Computed values

## Ba5P5I3 (C2/m)
r²SCAN+rVV10 results
avg. Bader vol. (Ba): 28.5 Å³
avg. Bader vol. (P): 31.2 Å³
avg. Bader vol. (I): 52.3 Å³

## Ti4GeC2Bi (P-6m2)
DFT-r2SCAN results
avg. Bader vol. (Ti): 9.8 Å³
avg. Bader vol. (Ge): 22.7 Å³
avg. Bader vol. (C): 14.0 Å³
avg. Bader vol. (Bi): 27.1 Å³

## HoNiSn2 (Pnma)
DFT-r2SCAN results
avg. Bader vol. (Ho): 17.3 Å³
avg. Bader vol. (Ni): 16.5 Å³
avg. Bader vol. (Sn): 25.8 Å³

## FrIrCl6 (R-3m, no. 166)
r²SCAN+rVV10 results
avg. Bader vol. (Fr): 42.9 Å³
avg. Bader vol. (Ir): 13.5 Å³
avg. Bader vol. (Cl): 29.3 Å³

## K2CaMgP2 (Ibam, no. 72)
r²SCAN+rVV10 results
avg. Bader vol. (K): 24.1 Å³
avg. Bader vol. (Ca): 14.9 Å³
avg. Bader vol. (Mg): 7.0 Å³
avg. Bader vol. (P): 47.9 Å³

## Ca2TiO4 (Pnma, no. 62)
DFT-r2SCAN results
avg. Bader vol. (Ca): 12.2 Å³
avg. Bader vol. (Ti): 8.5 Å³
avg. Bader vol. (O): 17.6 Å³

## ScNi5In7 (Imm2)
DFT-r2SCAN results
avg. Bader vol. (Sc): 12.8 Å³
avg. Bader vol. (Ni): 14.4 Å³
avg. Bader vol. (In): 19.7 Å³

## PaRuP (P-6m2, no. 187)
DFT-r2SCAN results
avg. Bader vol. (Pa): 19.0 Å³
avg. Bader vol. (Ru): 17.8 Å³
avg. Bader vol. (P): 17.0 Å³

## BaTi4(PO4)6 (R-3)
DFT-r2SCAN results
avg. Bader vol. (Ba): 24.4 Å³
avg. Bader vol. (Ti): 6.8 Å³
avg. Bader vol. (P): 2.7 Å³
avg. Bader vol. (O): 15.6 Å³

## K2EuGeSe5 (P21/c, no. 14)
r²SCAN+rVV10 results
avg. Bader vol. (K): 22.2 Å³
avg. Bader vol. (Eu): 20.2 Å³
avg. Bader vol. (Ge): 15.5 Å³
avg. Bader vol. (Se): 35.1 Å³

## VO2 (P21/c)
r²SCAN+U results
avg. Bader vol. (V): 6.9 Å³
avg. Bader vol. (O): 12.0 Å³

## ordered Au2In0.5Ga0.5Sn (Imma, no. 74)
DFT-r2SCAN results
avg. Bader vol. (Au): 25.4 Å³
avg. Bader vol. (In): 18.5 Å³
avg. Bader vol. (Ga): 14.9 Å³
avg. Bader vol. (Sn): 20.6 Å³

## MnIrTe4 (P2/m, no. 10)
r²SCAN+rVV10 results
avg. Bader vol. (Mn): 12.8 Å³
avg. Bader vol. (Ir): 20.1 Å³
avg. Bader vol. (Te): 29.8 Å³

## Fe2Pt2Cu3 (C2/m, no. 12)
DFT-r2SCAN results
avg. Bader vol. (Fe): 10.5 Å³
avg. Bader vol. (Pt): 18.2 Å³
avg. Bader vol. (Cu): 11.1 Å³

## SrCaCuGe2Si (Fmmm)
DFT-r2SCAN results
avg. Bader vol. (Sr): 18.9 Å³
avg. Bader vol. (Ca): 15.1 Å³
avg. Bader vol. (Cu): 19.9 Å³
avg. Bader vol. (Ge): 27.3 Å³
avg. Bader vol. (Si): 25.3 Å³

## La8PdPt5 (I-4)
DFT-r2SCAN results
avg. Bader vol. (La): 23.4 Å³
avg. Bader vol. (Pd): 31.3 Å³
avg. Bader vol. (Pt): 33.1 Å³

## ReTc2N (P-6m2, no. 187)
DFT-r2SCAN results
avg. Bader vol. (Re): 14.9 Å³
avg. Bader vol. (Tc): 12.4 Å³
avg. Bader vol. (N): 8.2 Å³

## ZrInBi (P4/nmm, no. 129)
r²SCAN+rVV10 results
avg. Bader vol. (Zr): 18.2 Å³
avg. Bader vol. (In): 26.3 Å³
avg. Bader vol. (Bi): 32.3 Å³

## CoTiS2 (Pnma)
DFT-r2SCAN results
avg. Bader vol. (Co): 12.0 Å³
avg. Bader vol. (Ti): 9.5 Å³
avg. Bader vol. (S): 19.9 Å³

## Ti6PtC4 (Cmcm, no. 63)
DFT-r2SCAN results
avg. Bader vol. (Ti): 9.0 Å³
avg. Bader vol. (Pt): 25.4 Å³
avg. Bader vol. (C): 13.2 Å³

## Y2ReC2 (Pnma, no. 62)
DFT-r2SCAN results
avg. Bader vol. (Y): 14.9 Å³
avg. Bader vol. (Re): 23.2 Å³
avg. Bader vol. (C): 15.1 Å³

## epsilon-Bi2O3 (Pccn)
DFT-r2SCAN results
avg. Bader vol. (Bi): 23.3 Å³
avg. Bader vol. (O): 14.8 Å³

## Ag2MnGeTe4 (Pmn21, no. 31)
r²SCAN+rVV10 results
avg. Bader vol. (Ag): 25.0 Å³
avg. Bader vol. (Mn): 17.5 Å³
avg. Bader vol. (Ge): 20.6 Å³
avg. Bader vol. (Te): 39.4 Å³

## Ga2O(PO4) (P-1, no. 2)
DFT-r2SCAN results
avg. Bader vol. (Ga): 9.6 Å³
avg. Bader vol. (P): 2.7 Å³
avg. Bader vol. (O): 12.6 Å³

## CsTl2In3Br6 (C2/m)
r²SCAN+rVV10 results
avg. Bader vol. (Cs): 34.2 Å³
avg. Bader vol. (Tl): 29.5 Å³
avg. Bader vol. (In): 29.9 Å³
avg. Bader vol. (Br): 34.8 Å³

## C2H6AlCl3Se (Pbcm, no. 57)
r²SCAN+rVV10 results
avg. Bader vol. (Al): 4.9 Å³
avg. Bader vol. (C): 11.2 Å³
avg. Bader vol. (H): 6.0 Å³
avg. Bader vol. (Se): 28.3 Å³
avg. Bader vol. (Cl): 34.2 Å³

## Sr2LaIr9 (R-3m)
DFT-r2SCAN results
avg. Bader vol. (Sr): 16.1 Å³
avg. Bader vol. (La): 19.1 Å³
avg. Bader vol. (Ir): 19.1 Å³

## CoGeTe (Pbca, no. 61)
DFT-r2SCAN results
avg. Bader vol. (Co): 12.4 Å³
avg. Bader vol. (Ge): 16.5 Å³
avg. Bader vol. (Te): 24.4 Å³

## La2Ni3Ga (Fmmm, no. 69)
DFT-r2SCAN results
avg. Bader vol. (La): 22.3 Å³
avg. Bader vol. (Ni): 18.8 Å³
avg. Bader vol. (Ga): 19.9 Å³

## Ba4SbTe2 (I41/amd)
r²SCAN+rVV10 results
avg. Bader vol. (Ba): 33.9 Å³
avg. Bader vol. (Sb): 68.1 Å³
avg. Bader vol. (Te): 56.5 Å³

## Zr4Ir3Pt (Pm, no. 6)
DFT-r2SCAN results
avg. Bader vol. (Zr): 13.2 Å³
avg. Bader vol. (Ir): 24.0 Å³
avg. Bader vol. (Pt): 23.7 Å³

## CeNiCl6 (P-31m, no. 162)
r²SCAN+U+rVV10 results
avg. Bader vol. (Ce): 17.9 Å³
avg. Bader vol. (Ni): 10.1 Å³
avg. Bader vol. (Cl): 30.7 Å³